ordered CuIn0.25Ga0.75O2 (C2/m), neutral Ga-site vacancy (site 1 of 2), 32-atom supercell / r²SCAN+D4 (remark: doubtful) / net spin magnetization integrated over the cell: 3 μ_B
trigonal selenium (P3221), neutral interstitial H atom, 27-atom supercell / PBE+D4 (remark: doubtful) / net spin magnetization integrated over the cell: 0.333 μ_B / largest on-site spin moment: 0.090 μ_B
alpha-lead fluoride, Bi at the Pb position, 1 out of 8 / HSE03 (remark: doubtful) / net spin magnetization integrated over the cell: 0.041 μ_B / largest on-site spin moment: 0.011 μ_B
ordered Si0.75Ge2.25N4 (P1), Al at the Ge position (site 2 of 9), 1 out of 9 / RPBE (remark: doubtful: the moment doesn't fit the electron count, so bands are partly filled on this k-mesh) / net spin magnetization integrated over the cell: 0.529 μ_B / largest on-site spin moment: 0.078 μ_B
yttrium fluoride (YF3) (Pnma), Ti at the Y position, Ti doping level: 25% / DFT-PBE / net spin magnetization integrated over the cell: 1 μ_B / largest on-site spin moment: 0.711 μ_B
CdPtF6 (R-3), neutral Pt-site vacancy, 32-atom supercell / DFT-PBE / net spin magnetization integrated over the cell: 4 μ_B / largest on-site spin moment: 0.309 μ_B
Sr3Fe2O5Br2 (I4/mmm), Cd at the Fe position, 1 out of 4 / PBE+D3(BJ) (remark: not the ground state) / net spin magnetization integrated over the cell: 12.89 μ_B / largest on-site spin moment: 3.334 μ_B
ordered Mg0.75Zn0.25F2 (Cmmm), neutral F-site vacancy (site 3 of 3), 24-atom supercell / DFT-PBE (remark: doubtful) / net spin magnetization integrated over the cell: 0.000 μ_B / largest on-site spin moment: 0.000 μ_B
antifluorite magnesium germanide (Fm-3m), neutral Ge-site vacancy, 24-atom supercell / PBE+D3(BJ) (remark: doubtful: the moment doesn't fit the electron count, so bands are partly filled on this k-mesh) / net spin magnetization integrated over the cell: 0.814 μ_B / largest on-site spin moment: 0.025 μ_B
In2PAs (P3m1), neutral P vacancy, 36-atom cell / DFT-PBEsol (remark: doubtful) / net spin magnetization integrated over the cell: 0.233 μ_B / largest on-site spin moment: 0.010 μ_B
Ge5Si7 (P3m1), neutral Si-site vacancy (site 6 of 7), 36-atom supercell / DFT (LDA) (remark: doubtful) / net spin magnetization integrated over the cell: 0.223 μ_B / largest on-site spin moment: 0.045 μ_B
soda niter (sodium nitrate), neutral N self-interstitial, 30-atom supercell / DFT (r2SCAN) / net spin magnetization integrated over the cell: 1 μ_B / largest on-site spin moment: 0.212 μ_B
CaMnO3 (Pnma), N substituting for O (5-fold site), 8.33% N / DFT-PBE (remark: not the ground state) / net spin magnetization integrated over the cell: 11 μ_B / largest on-site spin moment: 2.699 μ_B
In3Ga3PAs5 (Pmm2), neutral As-site vacancy (site 1 of 3), 24-atom supercell / hybrid DFT (HSE06) (remark: doubtful) / net spin magnetization integrated over the cell: 0.500 μ_B / largest on-site spin moment: 0.074 μ_B
zinc-blende tin carbide (F-43m), Bi at the Sn position, 1 out of 16 / DFT (r2SCAN) / net spin magnetization integrated over the cell: 0.926 μ_B / largest on-site spin moment: 0.116 μ_B
BiSb3Te6, neutral Sb-on-Te antisite (site 4 of 6) in a sheet, 20-atom cell / SCAN (remark: doubtful) / net spin magnetization integrated over the cell: 0.318 μ_B / largest on-site spin moment: 0.031 μ_B